Computed values

Within DFT (r2SCAN), RhGeP (space group Pmn21) is found to have an energy of formation of -0.5 eV per atom.
Within VASP (RPBE), +1.2%-strained Pt(111) with a subsurface Pd monolayer is found to have a d-band centre of -1.82 eV, a lowest exchange energy with the second layer of -0.01 eV and an overpotential of oxygen reduction of 0.649 V.
the (331) cubic ZrO2 surface (space group Fm-3m) was studied in r2SCAN+rVV10, where its surface energy equals 1.5 J/m². When ZrO2 (monoclinic, P21/c) is measured, the mean surface energy is 1.9 J/m² (surface enthalpy, derived from experimental data).
Within r2SCAN+rVV10, Li3ErCl6 (space group P321) is found to have an energy of formation of -2.3 eV per atom.
Within r2SCAN+rVV10, HfBePb (space group Cmcm) is found to have a density of 11.80 g/cm³, an energy above competing phases of 92 meV/atom, a cohesive energy of 4.66 eV/atom and a states at Fermi level of 0.35 per eV per atom.
L21 Rh2CuSn was studied in DFT (PBEsol), where its net moment equals 0.0 μB per atom.
Within DFT (r2SCAN), LaTeS (space group Cmce) is found to have a net moment of 0.0 μB per atom.
Within DFT (r2SCAN), KCaH3 (space group Pnma) is found to have a density of 1.56 g/cm³, an energy above competing phases of 34 meV/atom and a cohesive energy of 2.47 eV/atom.